DFT results

[MACE-MPA-0 (machine-learned potential)] Al₃GaSe₃S₂ in Cm (remark: doubtful: the cell and its end members may not have kept one structure): energy of mixing from Al4Se3S2 and Ga4Se3S2 in the C2/m structure = -19.57 meV/atom